Computed values

Q: What does r²SCAN+rVV10 give for a lone Bi adatom at a square-microfaceted A step on Ag(111)?
A: The distance to the closest Ag atom at the foot of the step is 2.90 Å, the atoms-in-molecules (Bader) charge at the step foot is 0.08 e and the magnitude of the Hirshfeld spin moment at the step's foot is 0.00 Bohr magnetons.